Crystal; Symmetry; System; Theory; Remark; Result
C2H6Cl5TaTe; Cmc21; at 4 GPa; r2SCAN+D3(BJ); without LO-TO splitting; highest Γ-point phonon frequency 3214 1/cm
OsGaO4; P21/c; -; DFT (PBEsol); -; ΔE_f -1.4 eV/atom
MgPt2Al; P4/mmm; -0.5% uniaxial strain along [001]; LAK; -; volume 15 Å³ per atom
Mg2Ge3ZnS6; P2/m; -; CHGNet 0.3.0 (machine-learned potential); -; volume 19 Å³ per atom
Fe5Hg; Cmmm; -; MACE-MPA-0 (machine-learned potential); -; ΔE_f 0.3 eV/atom
plutonium disilicide; Cmmm; -; optB86b-vdW; -; net spin moment 0.0 μB/atom
CaAu4Bi4; I4/m; -; DFT (PBEsol); -; ΔE_f -0.2 eV/atom
Ca2CoBiO6; C2/m; -; r2SCAN meta-GGA; -; ΔE_f -2.0 eV/atom